Computed values

Formula & Functional & Remark & Reaction threshold energy from thermochemistry at 0 K [eV] \\
\hline
gas-phase ion-pair formation e⁻ + GeMe2(tBu) → GeMe(tBu)⁺ + CH3⁻ + e⁻ & r²SCAN-D4//ωB97X-D3(BJ) & not checked against measurements & 9.47 \\
dissociative electron attachment to gas-phase HfOCl$_2$ yielding HfCl$_2$⁻ + O & r²SCAN-D4//ωB97X-D3(BJ) & not checked against measurements & 6.21 \\
gas-phase dissociative ionization e⁻ + SiH3(NMe2) → SiH2(NMe2)⁺ + H + 2 e⁻ & CCSD(T)//ωB97X-D3(BJ) & not checked against measurements & 10.01 \\
the gas-phase dissociative ionization e⁻ + ReOF5 → ReOF4 + F⁺ + 2 e⁻ & ωB97M-V//ωB97X-D3(BJ) & not checked against measurements & 20.01 \\
gas-phase electron-impact dissociative ionization e + SeBr$_2$ → SeBr⁺ + Br + 2e & PBE0-D3(BJ)//ωB97X-D3(BJ) & not checked against measurements & 11.11 \\
gas-phase ion-pair formation e⁻ + CoCp2 → CoCp⁺ + Cp⁻ + e⁻ & r²SCAN-D4//ωB97X-D3(BJ) & not checked against measurements; a ground state's spin is unsure & 9.02 \\
the gas-phase ion-pair formation e⁻ + Mo(CO)4(PF3) → Mo(CO)3(PF3)⁻ + CO⁺ + e⁻ & r²SCAN-D4//ωB97X-D3(BJ) & not checked against measurements & 13.63 \\
the gas-phase dissociative ionization e⁻ + BH(OtBu) → B(OtBu)⁺ (as loosely held pieces) + H + 2 e⁻ & B2GP-PLYP-D3(BJ)//ωB97X-D3(BJ) & not checked against measurements & 10.35 \\
the gas-phase dissociative electron attachment e⁻ + MoCl4(PMe3)2 → MoCl4(PMe3)⁻ + PMe3 & B2GP-PLYP-D3(BJ)//ωB97X-D3(BJ) & not checked against measurements & -1.06 \\
the gas-phase dissociative ionization e⁻ + GaH2(NH3) → GaH(NH3) + H⁺ + 2 e⁻ & B2GP-PLYP-D3(BJ)//ωB97X-D3(BJ) & not checked against measurements & 15.51 \\
gas-phase dissociative electron attachment e⁻ + AlCl2(NEt2) → AlCl(NEt2) + Cl⁻ & ωB97M-V//ωB97X-D3(BJ) & not checked against measurements & 1.62 \\
gas-phase electron-impact dissociative ionization e + RuI$_2$(CO)$_2$ → RuI$_2$(CO)⁺ + CO + 2e & CCSD(T)//ωB97X-D3(BJ) & not checked against measurements; a ground state's spin is unsure & 10.26 \\